We ran DFT-r2SCAN on the 12 O atoms (those within 4 Å of the defect) at an O vacancy (charge +2; the missing O was bonded to 2 Ga and 1 Zn; nearest metals Zn at 1.8 Å, Ga at 2.1 Å, Ga at 2.6 Å, Zn at 3.0 Å and Ga at 3.3 Å) in a-GaZnO (Ga:Zn = 2:1) (remark: not checked against measurements; a learned potential made the glass; without the cell's charged background, about 0.2 eV higher per unit of positive charge) and found that its mean initial-state chemical shift in O 1s binding energy with respect to the same sites in the defect-free host is 0.19 eV. When a C-vacancy complex (C$_{\mathrm{Ge}}$–V$_{\mathrm{Ge}}$) in germanium (at the measured lattice, charge -3, spin 1/2, about Cs symmetry, nucleus: Ge with 1 C at 1.99 Å and 3 Ge at 2.49 to 2.51 Å, 1.99 Å from the atom with the most spin, mean of 3 alike) is calculated with DFT-HSE06, the ∫(ρ↑ − ρ↓) dV over the atom's Voronoi cell is -0.012 electrons, the PAW-sphere s spin population of the atom is -0.004 electrons, the spin-up minus spin-down p occupation in the atom's PAW sphere is -0.019 electrons and the N$_{d}$↑ − N$_{d}$↓ in the atom's PAW sphere is 0.010 electrons. We ran DFT-r2SCAN on vacancy-mediated migration of Mn in hexagonal zirconium diboride (P6/mmm, no. 191) (on Zr's site, paired with a vacancy of Zr) and found that its manganese Bader net charge in the minimum-energy state is 1.00 e, its μ(Mn) in the lowest-energy state is 3.61 Bohr magnetons, its relaxation volume in the lowest-energy state is -7.4 Å^3, its minimum Mn-B distance in the ground state is 2.49 Å and its minimum Mn-Zr distance in the ground state is 3.14 Å. We ran DFT-PBEsol on zinc cluster (n = 5) on a bare TaN(100) substrate in the distorted cubic phase (lowest form found, unreacted with the surface) (remark: the same calculation in r2SCAN+rVV10 missed its lab check; a larger cell may hold a lower, longer shape; a soft, vacancy-free slab, unlike the real crystal) and found that its energy released per atom when isolated adatoms aggregate into the cluster (positive if exothermic) is 0.45 eV, its reaction energy for cluster(N) → cluster(N−1) + isolated adatom, all adsorbed is 0.77 eV, its ΔE per atom relative to bulk metal is 0.44 eV, its E$_{b}$ = (E$_{slab}$ + n E$_{atom}$ − E$_{cluster}$/slab)/n is 1.14 eV and its fragmentation energy into adsorbed clusters of 3 and 2 atoms is 0.82 eV. We ran r2SCAN+rVV10 on NH$_{2}$ adsorbed on the clean α-Al$_{2}$O$_{3}$(1$\bar{1}$02) surface (coverage 0.82 per nm², intact) and found that its slab deformation energy is 0.27 eV, its deformation energy of the adsorbate is 0.09 eV, its interaction energy between the deformed adsorbate and the deformed surface is -1.92 eV, its adsorption energy contribution from nonlocal vdW correlation is -0.13 eV, its ΔE$_{ZPE}$ on adsorption is 0.14 eV and its highest-frequency harmonic mode of the adsorbate is 3546 cm-1. We ran RPBE on r2SCAN geometries on the recoil ejection of MoF from the surface of clean Mo(110) surface after addition of 4.8 F/nm² (kick along the outward normal to the group MoF as a whole with ligands that it shared with its neighbours, which has 10 Mo-Mo, 1 Mo-F and 2 F-Mo bonds to the surface and whose Mo lies 1.37 Å below the highest atom, 0.84 nm² cell at 0 K) (remark: the same calculation in r2SCAN missed its lab check on differences between elements' cohesive energies) and found that its E$_{removal}$ (neutral MoF to infinite separation, unrelaxed) is 7.54 eV. We ran PBEsol on rescaled r2SCAN geometries on the Zn-Cl complex formed by replacing two Cu atoms with one Zn and one Cl in cubic copper (Fm$\bar{3}$m, no. 225) (108-site supercell, 4.39 Å apart, on lattice sites 4.37 Å apart, sharing 2 host neighbours) (remark: the same calculation in r2SCAN missed its lab check on indium's pairs in Cu and Ag) and found that its binding energy E$_{b}$ (positive values indicate an attractive interaction) is -0.006 eV. When the reaction Sc(acac)3* → Sc(acac)2* + acac* on Al/Sc-terminated Al3Sc(111) precovered with 4.9 CH3 per nm² (2.03 nm² cell, acac: acetylacetonate) is calculated with harmonic transition-state theory on optB88-vdW//rev-vdW-DF2 (remark: the same calculation in rev-vdW-DF2 missed its lab check on clean surfaces' barriers; DFT didn't follow the whole path; may be too fast, as any rise to the separated fragments isn't counted), the log10 k$_{fwd}$ (s⁻¹) at 200 °C is 3.2, the log10 k$_{fwd}$ (s⁻¹) at 300 °C is 5.0, the log10 k$_{fwd}$ (s⁻¹) at 400 °C is 6.2 and the log10 of the reactive sticking probability at 300 °C, assuming no blocking by the layer is -1.9. We ran optB86b-vdW on r2SCAN geometries on vacancy-mediated migration of Na in cubic tungsten (Pm$\bar{3}$n, no. 223) (on W's site, paired with a vacancy of W) (remark: the same calculation in r2SCAN missed its lab check on differences between solutes) and found that its intrinsic diffusion activation energy (equilibrium vacancies) is 5.83 eV and its Q at fixed vacancy concentration is 2.23 eV. When an In atom (neighbours O at 2.16, 2.22, 2.27 and 2.30 Å; nearest metal In at 3.10 Å; 3.08 Å from the defect) with the most spin in its sphere at an O vacancy holding one H (charge 0; as H on metal; the missing O was bonded to 1 In and 3 Zn; nearest metals Zn at 1.8 Å, Zn at 2.3 Å, Zn at 2.3 Å, In at 3.1 Å and Zn at 3.6 Å) in amorphous In-Ga-Zn oxide (In:Ga:Zn = 2:1:2) is calculated with DFT-r2SCAN (remark: a learned potential made the glass; this form is never the stable one in HSE06), the integrated s spin density within the atom's PAW sphere is 0.175 electrons, the on-site p spin magnetisation within the PAW radius is 0.087 electrons and the d component of the site-projected spin magnetisation (PAW sphere) is -0.001 electrons. We ran DFT-HSE06 on Si on Ga's site next to Ti on Ga's site in beta-Ga2O3 (C2/m) (charge +1, spin 1/2, on the Ga site with 4 O at a mean 1.84 Å and the Ga site with 6 O at a mean 2.00 Å, about Cs symmetry, nucleus: Ti with 6 O at 1.96 to 2.14 Å, part of the defect and with the most spin) (remark: not checked against measurements) and found that its nuclear quadrupole coupling constant C$_{Q}$ of ⁴⁷Ti is 46.5 MHz and its η$_{Q}$ is 0.26. We ran DFT-HSE06 on a regular Hf atom (as a self-trapping site) near the interface of HfO2/nitrided SiO2 on Si(001) (0.5 Å into the amorphous SiO2 from interface 3, the second interface of SiO2 with HfO2, at a site bonded to 2 N + 3 O) (remark: one site in one model; shallow levels aren't counted) and found that its equilibrium charge state for any Fermi level position in the Si gap is 0.00 e. When a surface S atom (bonded to Zn, and to Si of the adsorbate; 1.8 Å above the adsorbate-free surface's top heavy atom) beside reacted SiCl4 (split into Cl3Si (on S and Zn) and Cl (on Zn)) on bare zinc-blende ZnS(110) (coverage 0.82 per nm²) is calculated with r2SCAN+rVV10 (remark: other products may be lower), the r(S-Zn) is 2.27 Å and the S(surface)-Si(adsorbate) bond distance is 2.03 Å. When ZnO with dual cation substitution by Li (25%) and Al (25%) in the layered-hexagonal (h-BN-type) phase, layers held planar (stress-free, one quasi-random Zn24Li12Al12O48 cell) is calculated with DFT-r2SCAN (remark: not checked against measurements), the total energy relative to the wurtzite structure is 64.0 meV per formula unit. When the SiH$_{3}$CH$_{3}$* → CH$_{3}$* + SiH$_{3}$* step on a mixed Ni/Si-terminated NiSi(111) slab carrying 1.9 co-adsorbed acac per nm² (1.54 nm² cell, acac: acetylacetonate) is calculated with RPBE//rev-vdW-DF2 (remark: only an estimate, as no saddle converged; the reactant is unbound in this method, so this means little), the activation energy from the adsorbed reactant is 1.71 eV. When the O primary knock-on atom (PKA) in IGZO (layered, Ga/Zn-ordered structure, axes b < a < c, bonded to 3 In and 1 Zn, 182-atom cell at 0 K, kicked along [0.54 -0.85 1], 38° from pointing at a bonded neighbour, on a line that passes 0.7 Å from the O atom 4.7 Å ahead) is calculated with r2SCAN molecular dynamics (remark: this method missed its lab check in oxides; may be off, as a trajectory didn't conserve energy well; from the kinematics of one head-on collision with a free atom), the lowest H ion impact energy that can deliver the threshold recoil for any residual damage is 80.7 eV, the lowest He ion impact energy that can deliver the threshold recoil for any residual damage is 28.1 eV, the lowest B ion impact energy that can deliver the threshold recoil for any residual damage is 18.7 eV, the lowest F ion impact energy that can deliver the threshold recoil for any residual damage is 18.1 eV, the lowest Ar ion impact energy that can deliver the threshold recoil for any residual damage is 22.0 eV and the lowest As ion impact energy that can deliver the threshold recoil for any residual damage is 31.0 eV.